Computed values

We ran r2SCAN+rVV10 on 1L-Ca(OH)$_2$/1L-WTeS and found that its interlayer binding energy is 13.7 meV Å⁻², its vdW gap width is 2.33 Å and its interfacial dipole step ΔV is -0.174 eV.
We ran r2SCAN+rVV10 on 1L Sb$_2$Te$_3$ supported on Pt$_3$Sn(111) (remark: the sheet didn't stay whole) and found that its ideal work of separation (unrelaxed) is 2.03 J m⁻², its height of the monolayer above the substrate surface is 2.50 Å, its WF of the contact is 5.26 eV and its sheet-induced vacuum level shift is -0.492 eV.